First-principles data

| Crystal | Functional | Result |
|---|---|---|
| diamond NV⁻ center under an applied strain of (+1, +1, +1)% | PBE spin-spin tensor | axial zero-field splitting 2896 MHz |
| NV⁻ center in 3C-SiC with one side and one back Sn atom under (0, +2, −2)% strain | PBE (216 sites) | axial zero-field splitting 982.7 MHz; ¹³C Fermi contact term at C1 125 MHz; anisotropic hyperfine constant b of ¹³C at C1 17.8 MHz |